Computed values

Calculations on VPd3Pt4 (No. 139) with DFT (r2SCAN) yield a number of electrons in occupied 3d states per V atom of 3.7, a barycentre of the filled part of the V 3d band referenced to the Fermi energy of -2.53 eV, a number of electrons in occupied 4d states per Pd atom of 9.2, a barycentre of the filled part of the Pd 4d band referenced to the Fermi energy of -2.95 eV, a number of electrons in occupied 5d states per Pt atom of 8.9 and a barycentre of the filled part of the Pt 5d band referenced to the Fermi energy of -3.45 eV.
With r²SCAN+rVV10, we obtain for NaAgPbBr4 (No. 74) a number of electrons in occupied 4d states per Ag atom of 9.9, an occupied Ag 4d band center relative to the valence band maximum of -1.93 eV, a number of electrons in occupied 6s states per Pb atom of 2.0, an occupied Pb 6s band center relative to the valence band maximum of -6.61 eV, a number of electrons in occupied 6p states per Pb atom of 1.4 and a number of electrons in occupied 4p states per Br atom of 5.5.
Calculations on Ba6Sc2W3O18 (R-3m) with DFT (r2SCAN) yield a number of electrons in occupied 5p states per Ba atom of 5.9, an occupied Ba 5p band center relative to the valence band maximum of -10.36 eV, a number of electrons in occupied 3d states per Sc atom of 1.3, an occupied Sc 3d band center relative to the valence band maximum of -2.37 eV, a number of electrons in occupied 5d states per W atom of 3.1 and an occupied W 5d band center relative to the valence band maximum of -3.96 eV.
With r²SCAN+rVV10, we obtain for Ba6InI5 (No. 12) a number of electrons in occupied 5p states per I atom of 5.7 and a barycentre of the filled part of the I 5p band referenced to the Fermi energy of -5.50 eV.
With DFT (r2SCAN), we obtain for LiHf(CO3)(PO4) (No. 31) a number of electrons in occupied 2p states per O atom of 4.9 and an occupied O 2p band center relative to the valence band maximum of -2.91 eV.
Calculations on Ca5Ag4Au (No. 123) with DFT (r2SCAN) yield a number of electrons in occupied 4d states per Ag atom of 9.9, a barycentre of the filled part of the Ag 4d band referenced to the Fermi energy of -5.05 eV, a number of electrons in occupied 5d states per Au atom of 9.8 and a barycentre of the filled part of the Au 5d band referenced to the Fermi energy of -4.74 eV.
Calculations on Ti6NbZn5 (No. 65) with DFT (r2SCAN) yield a number of electrons in occupied 3d states per Ti atom of 3.1, a barycentre of the filled part of the Ti 3d band referenced to the Fermi energy of -1.28 eV, a number of electrons in occupied 4d states per Nb atom of 4.8, a barycentre of the filled part of the Nb 4d band referenced to the Fermi energy of -1.37 eV, a number of electrons in occupied 3d states per Zn atom of 9.9 and a barycentre of the filled part of the Zn 3d band referenced to the Fermi energy of -7.12 eV.
With DFT (r2SCAN), we obtain for Nb2P4O15 (No. 2) a number of electrons in occupied 4d states per Nb atom of 2.6, an occupied Nb 4d band center relative to the valence band maximum of -3.12 eV, a number of electrons in occupied 3p states per P atom of 1.1, an occupied P 3p band center relative to the valence band maximum of -5.66 eV, a number of electrons in occupied 2p states per O atom of 4.9 and an occupied O 2p band center relative to the valence band maximum of -2.68 eV.